{"compound": "hexagonal Rb₂AgCuTe₂", "space_group": "P6̄m2, No. 187", "method": "PBEsol", "volume [Å3/atom]": 31.9}
{"compound": "rhombohedral GaAlB₃N₅", "space_group": "R3m, No. 160", "system": "(0001) plane strained biaxially by +1.5%", "method": "r2SCAN", "volume [Å3/atom]": 8.1}
{"compound": "trigonal MgZn₅O₆", "space_group": "P3̄m1, No. 164", "system": "12 GPa", "method": "rigid-ion Morse (force field)", "volume [Å3/atom]": 8.6}
{"compound": "tetragonal Rb₂AlH₅", "space_group": "P4/mmm, No. 123", "method": "PET-OMAD-S (machine-learned potential)", "volume [Å3/atom]": 16.8}
{"compound": "InGaPAs", "space_group": "P3m1", "system": "-1.6% biaxial strain in the (10-10) plane", "method": "HSE06", "volume [Å3/atom]": 23.8}
{"compound": "MgCdZn3S5", "space_group": "R3m", "system": "-1% biaxial strain in the (0001) plane", "method": "PBEsol", "volume [Å3/atom]": 20.6}
{"compound": "In4AlAs5", "space_group": "R3m", "method": "MACE-MPA-0 (machine-learned potential)", "volume [Å3/atom]": 28.3}
{"compound": "triclinic RbTaOIBr₃", "space_group": "P1, No. 1", "method": "HSE06+D3(BJ)", "volume [Å3/atom]": 28.7}
{"compound": "monoclinic YAsS₂", "space_group": "Cm, No. 8", "method": "PBEsol", "volume [Å3/atom]": 26.1}
{"compound": "rhombohedral ordered ScTe₀.₅Se₀.₅", "space_group": "R3m, No. 160", "method": "r²SCAN-L", "volume [Å3/atom]": 22.6}
{"compound": "tetragonal RbK₂H₂F", "space_group": "I4/mmm, No. 139", "method": "TM", "volume [Å3/atom]": 21.8}
{"compound": "orthorhombic MgZr₃N", "space_group": "Pmmm, No. 47", "system": "(100) plane strained biaxially by -2.4%", "method": "HSE06", "volume [Å3/atom]": 18.3}